Calculated properties

* ordered In₀.₅Al₀.₅Se [P4/mmm]: PET-OMat-S (machine-learned potential) compression modulus 45 GPa